Calculated properties

Within r²SCAN, La$_{3}$Cu$_{3}$In [No. 63] is found to have a Drude plasma energy ħΩ_p of 2.52 eV, a root mean square (RMS) electron velocity on the Fermi surface of 2.53 ×10⁵ m/s, a ρ$_{0}$ × λ of 22.1 ×10⁻¹⁶ Ω m², a minimum plasma energy ħω_p of 2.32 eV, an ω$_{p}$,max of 2.89 eV and a resistivity–mean free path product along the best axis of 17.1 ×10⁻¹⁶ Ω m².
Ba$_{8}$AgAu$_{2}$P [No. 10] was studied in r²SCAN, where its Drude plasma energy ħΩ_p equals 1.40 eV, its root mean square (RMS) electron velocity on the Fermi surface equals 2.39 ×10⁵ m/s, its ρ$_{0}$ × λ equals 63.6 ×10⁻¹⁶ Ω m², its minimum plasma energy ħω_p equals 1.19 eV, its ω$_{p}$,max equals 1.61 eV and its resistivity–mean free path product along the best axis equals 49.1 ×10⁻¹⁶ Ω m².
Hf$_{4}$Ir$_{7}$Ge$_{6}$ [No. 229] was studied in r²SCAN, where its Drude plasma energy ħΩ_p equals 2.45 eV, its root mean square (RMS) electron velocity on the Fermi surface equals 4.37 ×10⁵ m/s and its ρ$_{0}$ × λ equals 36.6 ×10⁻¹⁶ Ω m².
Ni3Ge2 [R-3m] was studied in r²SCAN, where its Drude plasma energy ħΩ_p equals 2.67 eV, its root mean square (RMS) electron velocity on the Fermi surface equals 2.43 ×10⁵ m/s, its ρ$_{0}$ × λ equals 18.3 ×10⁻¹⁶ Ω m², its minimum plasma energy ħω_p equals 2.49 eV, its ω$_{p}$,max equals 3.00 eV and its resistivity–mean free path product along the best axis equals 15.1 ×10⁻¹⁶ Ω m².
Within r²SCAN, Y$_{2}$Pt$_{2}$Ga [No. 71] is found to have a Drude plasma energy ħΩ_p of 4.30 eV, a root mean square (RMS) electron velocity on the Fermi surface of 5.54 ×10⁵ m/s, a ρ$_{0}$ × λ of 16.1 ×10⁻¹⁶ Ω m², a minimum plasma energy ħω_p of 2.50 eV, an ω$_{p}$,max of 5.64 eV and a resistivity–mean free path product along the best axis of 10.9 ×10⁻¹⁶ Ω m².
Within r²SCAN, Ti$_{10}$In$_{3}$Sb$_{3}$ [No. 189] is found to have a Drude plasma energy ħΩ_p of 1.92 eV, a root mean square (RMS) electron velocity on the Fermi surface of 2.14 ×10⁵ m/s, a ρ$_{0}$ × λ of 30.6 ×10⁻¹⁶ Ω m², a minimum plasma energy ħω_p of 1.50 eV, an ω$_{p}$,max of 2.55 eV and a resistivity–mean free path product along the best axis of 19.1 ×10⁻¹⁶ Ω m².
Cu$_{6}$SnWS$_{8}$ [No. 115] was studied in r²SCAN, where its Drude plasma energy ħΩ_p equals 0.23 eV, its root mean square (RMS) electron velocity on the Fermi surface equals 1.41 ×10⁵ m/s, its minimum plasma energy ħω_p equals 0.22 eV and its ω$_{p}$,max equals 0.23 eV.
MgCoZn$_{2}$ [No. 139] was studied in r²SCAN, where its Drude plasma energy ħΩ_p equals 4.90 eV, its root mean square (RMS) electron velocity on the Fermi surface equals 7.08 ×10⁵ m/s, its ρ$_{0}$ × λ equals 19.3 ×10⁻¹⁶ Ω m², its minimum plasma energy ħω_p equals 3.72 eV, its ω$_{p}$,max equals 5.39 eV and its resistivity–mean free path product along the best axis equals 17.2 ×10⁻¹⁶ Ω m².
CrMn$_{3}$N [No. 31] was studied in r²SCAN, where its Drude plasma energy ħΩ_p equals 2.74 eV, its root mean square (RMS) electron velocity on the Fermi surface equals 2.49 ×10⁵ m/s, its ρ$_{0}$ × λ equals 18.4 ×10⁻¹⁶ Ω m², its minimum plasma energy ħω_p equals 2.24 eV, its ω$_{p}$,max equals 3.19 eV and its resistivity–mean free path product along the best axis equals 14.4 ×10⁻¹⁶ Ω m².
Pt4Cu3Ga2 [C2/m] was studied in r²SCAN, where its Drude plasma energy ħΩ_p equals 5.83 eV, its root mean square (RMS) electron velocity on the Fermi surface equals 8.61 ×10⁵ m/s, its ρ$_{0}$ × λ equals 12.9 ×10⁻¹⁶ Ω m², its minimum plasma energy ħω_p equals 4.12 eV, its ω$_{p}$,max equals 6.84 eV and its resistivity–mean free path product along the best axis equals 9.77 ×10⁻¹⁶ Ω m².
Ca$_{3}$Ag$_{2}$Ge [No. 164] was studied in r²SCAN, where its Drude plasma energy ħΩ_p equals 3.38 eV, its root mean square (RMS) electron velocity on the Fermi surface equals 5.74 ×10⁵ m/s, its ρ$_{0}$ × λ equals 27.0 ×10⁻¹⁶ Ω m², its minimum plasma energy ħω_p equals 3.23 eV, its ω$_{p}$,max equals 3.45 eV and its resistivity–mean free path product along the best axis equals 25.6 ×10⁻¹⁶ Ω m².
Within r²SCAN, ScRhCuZn [No. 119] is found to have a Drude plasma energy ħΩ_p of 4.81 eV, a root mean square (RMS) electron velocity on the Fermi surface of 5.71 ×10⁵ m/s, a ρ$_{0}$ × λ of 12.6 ×10⁻¹⁶ Ω m², a minimum plasma energy ħω_p of 3.52 eV, an ω$_{p}$,max of 6.68 eV and a resistivity–mean free path product along the best axis of 6.44 ×10⁻¹⁶ Ω m².
Ba$_{2}$PtGaN [No. 11] was studied in r2SCAN+rVV10, where its Drude plasma energy ħΩ_p equals 2.50 eV, its root mean square (RMS) electron velocity on the Fermi surface equals 4.86 ×10⁵ m/s, its ρ$_{0}$ × λ equals 42.6 ×10⁻¹⁶ Ω m², its minimum plasma energy ħω_p equals 0.92 eV, its ω$_{p}$,max equals 4.02 eV and its resistivity–mean free path product along the best axis equals 17.9 ×10⁻¹⁶ Ω m².
Within r²SCAN, Ti$_{2}$Ni$_{9}$Sb [No. 123] is found to have a Drude plasma energy ħΩ_p of 2.01 eV, a root mean square (RMS) electron velocity on the Fermi surface of 2.21 ×10⁵ m/s, a ρ$_{0}$ × λ of 28.9 ×10⁻¹⁶ Ω m², a minimum plasma energy ħω_p of 1.52 eV, an ω$_{p}$,max of 2.21 eV and a resistivity–mean free path product along the best axis of 23.7 ×10⁻¹⁶ Ω m².
La$_{2}$Pt$_{3}$AgZn$_{4}$ [No. 115] was studied in r²SCAN, where its Drude plasma energy ħΩ_p equals 4.22 eV, its root mean square (RMS) electron velocity on the Fermi surface equals 4.96 ×10⁵ m/s, its ρ$_{0}$ × λ equals 14.4 ×10⁻¹⁶ Ω m², its minimum plasma energy ħω_p equals 3.39 eV, its ω$_{p}$,max equals 4.58 eV and its resistivity–mean free path product along the best axis equals 12.0 ×10⁻¹⁶ Ω m².
Ca$_{2}$HfZrAs$_{4}$ [No. 10] was studied in r²SCAN, where its Drude plasma energy ħΩ_p equals 1.90 eV, its root mean square (RMS) electron velocity on the Fermi surface equals 5.29 ×10⁵ m/s, its ρ$_{0}$ × λ equals 75.1 ×10⁻¹⁶ Ω m², its minimum plasma energy ħω_p equals 1.66 eV, its ω$_{p}$,max equals 2.09 eV and its resistivity–mean free path product along the best axis equals 63.0 ×10⁻¹⁶ Ω m².
Within r²SCAN, Zr$_{2}$Cu$_{2}$Si$_{3}$ [No. 63] is found to have a Drude plasma energy ħΩ_p of 2.63 eV, a root mean square (RMS) electron velocity on the Fermi surface of 3.69 ×10⁵ m/s, a ρ$_{0}$ × λ of 29.6 ×10⁻¹⁶ Ω m², a minimum plasma energy ħω_p of 2.18 eV, an ω$_{p}$,max of 2.83 eV and a resistivity–mean free path product along the best axis of 25.1 ×10⁻¹⁶ Ω m².
Within r2SCAN+rVV10, TbNpPo$_{4}$ [No. 44] is found to have a Drude plasma energy ħΩ_p of 3.19 eV, a root mean square (RMS) electron velocity on the Fermi surface of 5.96 ×10⁵ m/s, a ρ$_{0}$ × λ of 36.5 ×10⁻¹⁶ Ω m², a minimum plasma energy ħω_p of 1.25 eV, an ω$_{p}$,max of 5.01 eV and a resistivity–mean free path product along the best axis of 19.2 ×10⁻¹⁶ Ω m².
Within r²SCAN, Ag$_{2}$Zn$_{2}$Al [No. 15] is found to have a Drude plasma energy ħΩ_p of 7.70 eV, a root mean square (RMS) electron velocity on the Fermi surface of 12.9 ×10⁵ m/s, a ρ$_{0}$ × λ of 11.1 ×10⁻¹⁶ Ω m², a minimum plasma energy ħω_p of 7.53 eV, an ω$_{p}$,max of 7.91 eV and a resistivity–mean free path product along the best axis of 10.5 ×10⁻¹⁶ Ω m².
Sc2Ni3Ga [P63/mmc] was studied in r²SCAN, where its Drude plasma energy ħΩ_p equals 3.34 eV, its root mean square (RMS) electron velocity on the Fermi surface equals 3.14 ×10⁵ m/s, its ρ$_{0}$ × λ equals 14.6 ×10⁻¹⁶ Ω m², its minimum plasma energy ħω_p equals 2.84 eV, its ω$_{p}$,max equals 4.15 eV and its resistivity–mean free path product along the best axis equals 9.56 ×10⁻¹⁶ Ω m².
BaCoNiAs$_{2}$ [No. 119] was studied in r²SCAN, where its Drude plasma energy ħΩ_p equals 2.79 eV, its root mean square (RMS) electron velocity on the Fermi surface equals 3.05 ×10⁵ m/s, its ρ$_{0}$ × λ equals 20.7 ×10⁻¹⁶ Ω m², its minimum plasma energy ħω_p equals 2.30 eV, its ω$_{p}$,max equals 3.00 eV and its resistivity–mean free path product along the best axis equals 17.9 ×10⁻¹⁶ Ω m².
La$_{2}$Rh$_{4}$SnSb$_{3}$ [No. 115] was studied in r²SCAN, where its Drude plasma energy ħΩ_p equals 3.70 eV, its root mean square (RMS) electron velocity on the Fermi surface equals 4.65 ×10⁵ m/s, its ρ$_{0}$ × λ equals 17.5 ×10⁻¹⁶ Ω m², its minimum plasma energy ħω_p equals 2.45 eV, its ω$_{p}$,max equals 4.19 eV and its resistivity–mean free path product along the best axis equals 13.9 ×10⁻¹⁶ Ω m².
Within r²SCAN, CaFe3Al9 [C2/m] is found to have a Drude plasma energy ħΩ_p of 3.39 eV, a root mean square (RMS) electron velocity on the Fermi surface of 4.44 ×10⁵ m/s, a ρ$_{0}$ × λ of 21.3 ×10⁻¹⁶ Ω m², a minimum plasma energy ħω_p of 3.13 eV, an ω$_{p}$,max of 3.87 eV and a resistivity–mean free path product along the best axis of 16.0 ×10⁻¹⁶ Ω m².
AgBiSbS$_{4}$ [No. 74] was studied in r2SCAN+rVV10, where its Drude plasma energy ħΩ_p equals 1.94 eV, its root mean square (RMS) electron velocity on the Fermi surface equals 2.92 ×10⁵ m/s, its ρ$_{0}$ × λ equals 40.1 ×10⁻¹⁶ Ω m², its minimum plasma energy ħω_p equals 1.78 eV, its ω$_{p}$,max equals 2.07 eV and its resistivity–mean free path product along the best axis equals 37.2 ×10⁻¹⁶ Ω m².
Y$_{2}$PdCu$_{4}$Ga$_{3}$ [No. 115] was studied in r²SCAN, where its Drude plasma energy ħΩ_p equals 4.88 eV, its root mean square (RMS) electron velocity on the Fermi surface equals 5.18 ×10⁵ m/s, its ρ$_{0}$ × λ equals 11.7 ×10⁻¹⁶ Ω m², its minimum plasma energy ħω_p equals 3.26 eV, its ω$_{p}$,max equals 5.52 eV and its resistivity–mean free path product along the best axis equals 9.23 ×10⁻¹⁶ Ω m².
ScAu$_{2}$Sn [No. 225] was studied in r²SCAN, where its Drude plasma energy ħΩ_p equals 6.31 eV, its root mean square (RMS) electron velocity on the Fermi surface equals 9.36 ×10⁵ m/s and its ρ$_{0}$ × λ equals 11.7 ×10⁻¹⁶ Ω m².
Pd$_{2}$PtAg$_{5}$ [No. 71] was studied in r²SCAN, where its Drude plasma energy ħΩ_p equals 5.37 eV, its root mean square (RMS) electron velocity on the Fermi surface equals 6.96 ×10⁵ m/s, its ρ$_{0}$ × λ equals 13.1 ×10⁻¹⁶ Ω m², its minimum plasma energy ħω_p equals 4.40 eV, its ω$_{p}$,max equals 6.62 eV and its resistivity–mean free path product along the best axis equals 8.61 ×10⁻¹⁶ Ω m².
Within r²SCAN, Zn5GaAl6 [C2/m] is found to have a Drude plasma energy ħΩ_p of 10.08 eV, a root mean square (RMS) electron velocity on the Fermi surface of 13.6 ×10⁵ m/s, a ρ$_{0}$ × λ of 6.98 ×10⁻¹⁶ Ω m², a minimum plasma energy ħω_p of 9.99 eV, an ω$_{p}$,max of 10.23 eV and a resistivity–mean free path product along the best axis of 6.80 ×10⁻¹⁶ Ω m².
Within r2SCAN+U, brownmillerite-type Ca$_{2}$MnGaO$_{5}$ [No. 62] is found to have a Drude plasma energy ħΩ_p of 1.09 eV, a root mean square (RMS) electron velocity on the Fermi surface of 3.00 ×10⁵ m/s, a ρ$_{0}$ × λ of 135 ×10⁻¹⁶ Ω m², a minimum plasma energy ħω_p of 1.02 eV, an ω$_{p}$,max of 1.16 eV and a resistivity–mean free path product along the best axis of 112 ×10⁻¹⁶ Ω m².
ScCo$_{2}$RhC [No. 123] was studied in r²SCAN, where its Drude plasma energy ħΩ_p equals 1.35 eV, its root mean square (RMS) electron velocity on the Fermi surface equals 2.19 ×10⁵ m/s, its ρ$_{0}$ × λ equals 66.1 ×10⁻¹⁶ Ω m², its minimum plasma energy ħω_p equals 1.25 eV, its ω$_{p}$,max equals 1.40 eV and its resistivity–mean free path product along the best axis equals 60.5 ×10⁻¹⁶ Ω m².
Within r²SCAN, ordered AuSb$_{0.5}$As$_{0.5}$ [No. 166] is found to have a Drude plasma energy ħΩ_p of 7.73 eV, a root mean square (RMS) electron velocity on the Fermi surface of 10.5 ×10⁵ m/s, a ρ$_{0}$ × λ of 9.29 ×10⁻¹⁶ Ω m², a minimum plasma energy ħω_p of 7.05 eV, an ω$_{p}$,max of 8.04 eV and a resistivity–mean free path product along the best axis of 8.67 ×10⁻¹⁶ Ω m².
NiPd$_{3}$Sn$_{2}$ [No. 72] was studied in r²SCAN, where its Drude plasma energy ħΩ_p equals 2.83 eV, its root mean square (RMS) electron velocity on the Fermi surface equals 4.76 ×10⁵ m/s, its ρ$_{0}$ × λ equals 32.7 ×10⁻¹⁶ Ω m², its minimum plasma energy ħω_p equals 2.39 eV, its ω$_{p}$,max equals 3.13 eV and its resistivity–mean free path product along the best axis equals 26.9 ×10⁻¹⁶ Ω m².